LaYO3 (space group C2/m, monoclinic) by HISS → calculated bandgap 6.20 eV
Ruddlesden-Popper Ba2ZrO4 (space group I4/mmm, tetragonal), [100] axis strained uniaxially by +1% by DD-RSH-CAM → calculated smallest direct gap 6.006 eV
YAgPb2S4 (space group P2/m, monoclinic) by DFT (PBEsol) (remark: doubtful) → electron effective mass 0.33 mₑ
Cu3BiS4 (space group I-42m, tetragonal) by r2SCAN meta-GGA → lowest ω_opt(Γ) (< 0 if imaginary) 69.52 cm-1
YClBr2 (space group C2/m, monoclinic) by r2SCAN meta-GGA (remark: doubtful: it includes the strain energy of another functional's geometry) → formation energy from the elements -2.41 eV atom⁻¹
NaAgMgSiTe4 (space group I-4, tetragonal) by HISS (remark: without LO-TO splitting) → ω_max(Γ) 375 cm-1
BaSrAl2Ga2O8 (space group P-3, trigonal), +1% biaxial strain parallel to (0001), zero out-of-plane strain by r²SCAN+SOC → energy relative to the unstrained structure 2.397 meV atom⁻¹, average in-plane normal stress (+ tensile, − compressive) 2.680 GPa
FrAuS (space group Cmcm, orthorhombic) by r²SCAN+rVV10 → atomic volume 34.0 A^3/atom